Calculated properties

wurtzite GaN in P6<sub>3</sub>mc, hexagonal, nearest-neighbor Va<sub>Ga</sub>–F<sub>N</sub> pair, M<sub>tot</sub> = 1 μ_B at q = 0, M<sub>tot</sub> = 0 μ_B at q = -1
functional: hybrid DFT (HSE06)
remark: such barriers missed their lab check, and real ones can be far lower
classical e⁻ capture barrier (CCD curve crossing, q<sub>initial</sub> = 0): 0.38 eV
E<sub>b</sub> (Marcus), electron capture, q = 0: 0.49 eV
Marcus activation energy for hole capture by the defect in charge state -1: 0.36 eV

half-monolayer (2×1)-O structure on Mo(110), with O in threefold-coordinated hollows, after adsorbing F at an areal density of 21.5 × 10¹⁴ cm⁻², 1.12 nm^2 surface supercell
functional: rev-vdW-DF2//r2SCAN+rVV10
remark: a rebuilt layer, which a real surface needn't reach; r2SCAN+rVV10 missed its lab check on level shifts
E<sub>vac</sub> − E<sub>F</sub>: 6.63 eV
ΔΦ relative to the unmodified surface: 1.30 eV

the gas-phase reaction Ga(NEt2)3 + NH3 → Ga(NH2)(NEt2)2 + HNEt2
functional: ωB97M(2)//PBE0-D3(BJ)
remark: not checked against measurements
ΔrH(298 K): -4.4 kJ/mol

gas-phase abstraction reaction of SiH<sub>2</sub>Cl<sub>2</sub> with CH<sub>3</sub> to give SiHCl<sub>2</sub> and CH<sub>4</sub>
functional: r2SCAN-D4//ωB97X-D3(BJ)
reaction enthalpy ΔH<sub>r</sub> (298 K): -55.7 kJ/mol

HfO<sub>2</sub>:Zr (space group P42/nmc, 75 at.% Zr on a cation basis, dopants successively filling neighboring cation planes ⊥ the polar phase's a axis), no applied stress or strain, modeled with a Zr<sub>24</sub>Hf<sub>8</sub>O<sub>64</sub> cell
functional: r2SCAN+rVV10
theoretical bandgap (counting any defect levels): 4.7 eV

gas-phase ion-pair formation e⁻ + InMeCl2 → InMeCl⁺ + Cl⁻ + e⁻
functional: CCSD(T)//ωB97X-D3(BJ)
remark: not checked against measurements
thermochemical reaction threshold ΔE(0 K): 7.37 eV

diamond-cubic Ge, Au<sub>Ge</sub> center
functional: r2SCAN with HSE06 band edges
remark: an unsure finite-size correction; this method missed its lab check on levels
ZPL (e⁻ capture at q = 0): 0.40 eV

the gas-phase dissociative electron attachment e⁻ + SiS2 → SiS + S⁻
functional: ωB97M-V//ωB97X-D3(BJ)
remark: not checked against measurements
thermochemical reaction threshold ΔE(0 K): 1.27 eV

gaseous SiF(OH)2, name: fluorodihydroxosilicon
functional: ωB97M-V//ωB97X-D3(BJ)
cation relaxation energy (E<sub>relaxed</sub> − E<sub>neutral</sub> geometry): -1.54 eV
ΔE<sub>relax</sub> (anion, neutral geometry → anion geometry): -0.72 eV

reduced-density amorphous InGaZnO<sub>4</sub> (ρ = 4.75 g cm⁻³), O atom (bonded to 2 In and 2 Zn; 3.58 Å from the defect) at interstitial H (charge -1; as a hydroxyl; nearest metals Ga at 2.5 Å, Zn at 2.7 Å, In at 2.8 Å, In at 3.1 Å and In at 3.1 Å)
functional: DFT (r2SCAN)
remark: such values missed their lab check; a learned potential made the glass; metals trap two of the electrons, and in HSE06 such forms are almost never as stable as charge +1; includes a lasting rearrangement of the glass; the sign means little, as η is near 1
¹⁷O C_Q: -1.97 MHz
EFG tensor asymmetry: 0.98

θ-Al2O3 in C2/m, vacancy of Al, in its lowest form at each charge
functional: DFT (r2SCAN)
remark: not checked against measurements
relaxation volume in charge state -1 with the Fermi level at the valence band maximum: -2.9 Å³
relaxation volume for q = -1, E<sub>F</sub> at the CBM: -10.1 Å³

gaseous CH2FCH=CH2⁺, doublet, cation of: 3-fluoropropene
functional: ωB97X-D3(BJ)
lowest sum of Hirshfeld atomic charges over one CH<sub>2</sub> group: 0.33 e
most positive CH<sub>2</sub> group charge (Hirshfeld): 0.43 e
Hirshfeld charge summed over the atoms of the CH moiety: 0.28 e
q<sub>Hirshfeld</sub>(F): -0.04 e
Hirshfeld spin population per CH<sub>2</sub> group (minimum value): 0.13
highest Hirshfeld spin population among the CH<sub>2</sub> groups: 0.53

amorphous In-Ga-Zn-O (In:Ga:Zn = 4:1:1), O atom (neighbours Ga at 1.85 Å (which has 3 O), Zn at 2.04 Å (4 O), Ga at 2.09 Å (5 O), In at 2.21 Å (5 O); 2.8 Å from the defect) at an O vacancy (charge +1; the missing O was bonded to 1 In, 1 Ga and 2 Zn; nearest metals Ga at 1.7 Å, Zn at 2.3 Å, In at 2.4 Å, Zn at 2.5 Å and Zn at 3.3 Å)
functional: HSE06 on r2SCAN geometries
remark: a learned potential made the glass; it may ionize in a larger cell; this form is never the stable one in HSE06
s-like net spin within the atom's PAW radius: 0.005 electrons
p spin population ρ<sub>p</sub> inside the atom's PAW sphere: 0.043 electrons

hydroxylated m-ZrO<sub>2</sub>(-111), bridging OH coverage 4.5 nm⁻², reaction Hf(NEtMe)4 → Hf(NEtMe)3* + NEtMe* (with further changes of bonds; Hf(NEtMe)4 = tetrakis(ethylmethylamido)hafnium), 1.33 nm² surface unit cell, gas-phase pressure of 10 Pa
functional: transition-state theory on ωB97M-V//r2SCAN+rVV10
remark: r2SCAN+rVV10 missed its lab check on sticking probabilities; a higher saddle may lie on the way; an upper limit; no saddle was found
log10 of the reactive sticking coefficient at 250 °C: 0.0

Ti<sub>5</sub>Si<sub>3</sub> in P6<sub>3</sub>/mcm, hexagonal, W diffusion by exchange with a vacancy, substitutional on the Ti site, paired with V_Ti
functional: DFT (r2SCAN)
remark: this method missed its lab check
activation energy of diffusion at a fixed vacancy concentration: 3.15 eV

gas-phase reaction SiH(OMe)3 → SiH(OMe)2 + OMe
functional: PBE0-D3(BJ)
Si-O bond length to the leaving ligand in the reactant: 1.636 Å
overall Wiberg-Mayer bond order between the leaving ligand and the rest of the complex: 0.75
relaxed stretching force constant of the bond being broken: 469 N/m
total Bader charge of the departing ligand in the reactant complex: -0.82 e
vertical bond dissociation energy, electronic energy only: 502 kJ/mol

gas-phase reaction Ru(CO)4(PH3) → Ru(CO)3(PH3) + CO
functional: CCSD(T)//PBE0-D3(BJ)
bond-breaking enthalpy at 298 K: 126.0 kJ/mol

Ir in Fm-3m, cubic, (111)[1-10] shear loading, all other σ<sub>ij</sub> = 0
functional: DFT (r2SCAN)
remark: past the first instability in r2SCAN
interatomic distance of the Ir-Ir neighbours stretched most by the load at 12.2% strain in shear: 2.889 Å
interatomic distance of the Ir-Ir neighbours stretched most by the load at 14% strain in shear: 2.922 Å
interatomic distance of the Ir-Ir neighbours stretched most by the load at 15.8% strain in shear: 2.958 Å
interatomic distance of the Ir-Ir neighbours stretched most by the load at 17.5% strain in shear: 2.996 Å

TiCl<sub>4</sub> on hydroxylated β-Ga<sub>2</sub>O<sub>3</sub>(010) carrying 5.8 on-top and 5.8 bridging OH groups per square nanometre, adsorbed as the whole molecule, 0.73 per square nanometre
functional: rev-vdW-DF2//r2SCAN+rVV10
remark: not checked against measurements
electronic adsorption energy ΔE<sub>ads</sub>, exothermic negative: -1.52 eV

bare Cu(111) slab, C atom (bonded to F and 2 C, and to Cu of the surface; one of 2 alike) of intact adsorbed hexafluorobutadiene, areal coverage of 1.14 per square nanometer
functional: RPBE ΔSCF on r2SCAN+rVV10 geometries
remark: not checked against measurements
core-level C 1s binding-energy shift (relative to C bonded to 2 C and F in gaseous C4F6, after adding the adsorbate-free surface's work function): -3.08 eV

oxidation of the Si–H bond in Si(OH)<sub>2</sub>F-H by H<sub>2</sub>O<sub>2</sub> in aqueous solution, 3 additional explicit water molecules, 1 M etchant, stepwise oxidation, alternative to the lowest pathway found
functional: ωB97M-V/C-PCM//B3LYP-D4
remark: this method missed its lab check
ΔG‡(25 °C, largest rise from reactants or any earlier minimum): 106.6 kJ/mol

substitutional F on the O site in amorphous In-Ga-O (In:Ga = 1:2), substitution at O sites coordinated to 2 In and 1 Ga, mean of 4 sites
functional: hybrid DFT (HSE06)
remark: a learned potential made the glass; not checked against measurements
reaction energy for filling the oxygen vacancy with ½F<sub>2</sub> (charge state 0 → +1, Fermi level at the CBM, negative if favorable): -3.83 eV
reaction energy for filling the oxygen vacancy with ½F<sub>2</sub> (charge state +2 → +1, Fermi level at the CBM, negative if favorable): -4.84 eV

gaseous B(allyl)Me2
functional: PBE0-D3(BJ)
shortest B–C bond distance between the central atom and a ligand: 1.566 Å
longest B–C distance from central atom to ligand: 3.669 Å
IAO partial charge of the central B atom: 0.41 e
Bader charge of the central B atom: 2.00 e

amorphous Si<sub>3</sub>N<sub>4</sub> with surface densities of 4.3 NH<sub>2</sub> and 4.3 NH per nm², reaction Co(CO)3(NO) → Co(CO)2(NO)* + CO, 1.16 nm² surface unit cell, gas-phase pressure of 10 Pa
functional: transition-state theory on optB88-vdW//r2SCAN+rVV10
remark: r2SCAN+rVV10 missed its lab check on sticking probabilities; its edge-sharing tetrahedra may be unusually reactive; one patch of a glass that a learned potential made; the slab has a lower form
decadic logarithm of the reverse reaction rate constant, k in s⁻¹, at 250 °C: 7.2
log10 of the reactive sticking coefficient at 250 °C: -8.6